Calculated properties

HoCuP2 (P4/nmm) by r2SCAN => cell volume per atom 16.6 Å³/atom
copper aluminate (Cm), at 600 K by r2SCAN => ω at 50% κph accumulation 71 1/cm, ω at 90% κph accumulation 303 1/cm
Cd2OS (Cmc2_1) by r2SCAN (remark: signs depend on the cell's orientation) => piezoelectric stress coefficient e15 0.36 C/m2, piezoelectric stress coefficient e24 0.42 C/m2, piezoelectric stress coefficient e31 0.25 C/m2, piezoelectric stress coefficient e32 0.33 C/m2, piezoelectric stress coefficient e33 -1.40 C/m2
Au4Al (P213) by r2SCAN => maximum phonon energy 33 meV
intermetallic YGa6 (P4/nbm) by r2SCAN => dω_max/dP 3.2 cm-1/GPa, mode Grüneisen parameter of the highest-frequency phonon 0.84, lowest mode gamma of vibrations at 50 cm-1 or higher 0.8, modulus of volume elasticity 69 GPa
HoCrTeO6 (P-31c) by r²SCAN+U => rms thermal displacement of Ho atoms parallel to c at 298 K 0.059 Å, Ho RMS displacement ⊥ c at 298 K 0.068 Å, rms thermal displacement of Cr atoms parallel to c at 298 K 0.067 Å, Cr RMS displacement ⊥ c at 298 K 0.054 Å, rms thermal displacement of Te atoms parallel to c at 298 K 0.058 Å, Te RMS displacement ⊥ c at 298 K 0.050 Å
Zn2MnO4 (P4322), at 300 K by r²SCAN+U => ω at 50% κph accumulation 57 1/cm, ω at 90% κph accumulation 94 1/cm
tetragonal perovskite strontium stannate, n-type conduction by HSE06 + spin-orbit coupling => (S²σ/τ)_max at T = 300 K 2.3 ×10¹⁰ W/(m K² s), (S²σ/τ)_max at T = 600 K 6.3 ×10¹⁰ W/(m K² s), (S²σ/τ)_max at T = 900 K 11 ×10¹⁰ W/(m K² s)
gamma-tellurium dioxide, hole transport by HSE06 + spin-orbit coupling => S (300 K, doping 1e+18 cm⁻³) 685 μV/K, S (300 K, doping 1e+19 cm⁻³) 487 μV/K, S (300 K, doping 1e+20 cm⁻³) 289 μV/K, S (300 K, doping 1e+21 cm⁻³) 107 μV/K
Rb3(CO3)F (R-3c) by r2SCAN => rms thermal displacement of F atoms parallel to c at 298 K 0.147 Å, F RMS displacement ⊥ c at 298 K 0.130 Å
yttrium nickel oxide (Y2Ni2O7) (Fd-3m) by r²SCAN+U => Fröhlich α (electrons) 0.737, electron polaron binding energy 36 meV, effective mass of the electron polaron 1.1 m_e, hole–LO-phonon Fröhlich coupling αh 0.944, Eb (hole polaron) 47 meV, effective mass of the hole polaron 1.9 m_e
Sr4BiSbO (I4mm), n-type conduction by HSE06 + spin-orbit coupling => peak τ-scaled power factor σS²/τ at 300 K under the constraint abs(S) ≥ 100 μV K⁻¹ 2.5 ×10¹⁰ W/(m K² s), peak τ-scaled power factor σS²/τ at 600 K under the constraint abs(S) ≥ 100 μV K⁻¹ 8.4 ×10¹⁰ W/(m K² s), peak τ-scaled power factor σS²/τ at 900 K under the constraint abs(S) ≥ 100 μV K⁻¹ 23 ×10¹⁰ W/(m K² s)
MoPt2-type VPt2 by r2SCAN (remark: without LO-TO splitting) => highest optical phonon frequency at Γ 229 1/cm
Sr2Zn3O5 (Immm), electrons by HSE06 + spin-orbit coupling => S (600 K, doping 1e+18 cm⁻³) -446 μV/K, S (600 K, doping 1e+19 cm⁻³) -253 μV/K, S (600 K, doping 1e+20 cm⁻³) -94 μV/K
InTeSe3 (P2_1/m) by r²SCAN + spin-orbit coupling (remark: The undoped crystal's own electrons and holes change the coefficient by 10 μV/K or more up to 10²¹ per cm³ at 300 K, up to 10²¹ at 600 K and up to 10²¹ at 900 K, and the second set's often at heavier doping and lower temperature too. Those values hang on the overlap, and on giving electrons and holes the same relaxation time. r2SCAN can close a real gap. HSE06 gives these bands no gap) => undoped Seebeck coefficient at 300 K in the density-of-states scattering model -9 μV/K, undoped Seebeck coefficient at 600 K in the density-of-states scattering model -13 μV/K, undoped Seebeck coefficient at 900 K in the density-of-states scattering model -18 μV/K
potassium copper telluride (KCu3Te2) (C2/m), hole transport by HSE06 + spin-orbit coupling => S (300 K, doping 1e+18 cm⁻³) 512 μV/K, S (300 K, doping 1e+19 cm⁻³) 316 μV/K, S (300 K, doping 1e+20 cm⁻³) 132 μV/K, S (300 K, doping 1e+21 cm⁻³) 21 μV/K